First-principles data

Calculations on Ni2AgGa (I4/mmm, #139) with PET-OMat-S (machine-learned potential) yield a heat of formation of -0.1 eV/atom.
Calculations on MgHg3S4 (C2/m, #12) with SevenNet-l3i5 (machine-learned potential) yield a heat of formation of -0.3 eV/atom.
With PET-OMAD-S (machine-learned potential), we obtain for K2CdBrCl3 (Cm, #8) a heat of formation of -1.6 eV/atom.
Calculations on YMn2Ga2C (P4/mmm, #123) with SCAN+rVV10 (remark: doubtful: it includes the strain energy of another functional's geometry) yield a heat of formation of -0.5 eV/atom.
Calculations on Hf2RuPd (Fm-3m, #225) with r2SCAN yield a heat of formation of -0.7 eV/atom.
Calculations on MgGdCu2 (Fm-3m, #225) with HSE06 yield a heat of formation of -0.2 eV/atom.
Calculations on Y5Ta2O12 (C2/m) with PBEsol yield a heat of formation of -3.4 eV/atom.
With r2SCAN-L, we obtain for Sr2ScLaIr (P4/mmm) a heat of formation of 0.0 eV/atom.